First-principles data

NbTiZrN3 (Imm2) was studied in PBEsol, where its DOS near EF (about ±0.2 eV) equals 0.401 states/eV per atom.
The (11-20) surface of PdAuSn2 (P-3m1) (8.3 Å film) was studied in PBE (remark: doubtful), where its DOS near EF (about ±0.2 eV) equals 0.499 states/eV per atom.
The (010) surface of CoFe (P21/m) (12.0 Å film) was studied in PBE, where its DOS near EF (about ±0.2 eV) equals 0.909 states/eV per atom, its spin polarisation of the electronic states near the Fermi level equals -66.66 % and its largest local magnetic moment (spin contribution) equals 2.809 μ_B.
A sheet of PdAs2 (I4/mmm) (5 layers) was studied in rev-vdW-DF2 (remark: doubtful), where its DOS near EF (about ±0.2 eV) equals 0.424 states/eV per atom.